r2SCAN+rVV10 gives a vacuum-separated ZrO₂ (001) slab containing 2 cation planes and constructed from the non-centrosymmetric orthorhombic structure (space group Pca2_1) (polar c axis, 2 O replaced by 2 F apiece on each surface per 27 Å² cell, faces labeled by the as-cut polarization) (remark: not checked against measurements; the film left that phase as it relaxed, and what it became depends on the search) a surface excess stress per side of the slab, parallel to the 5.06 Å cell axis (negative if compressive) of -0.22 N/m, an excess in-plane normal force per unit width per face perpendicular to the 5.06 Å cell edge (positive in tension) of -1.35 N/m and an abs. excess shear stress (per face, along the 5.06 Å cell axis) of 0.00 N/m.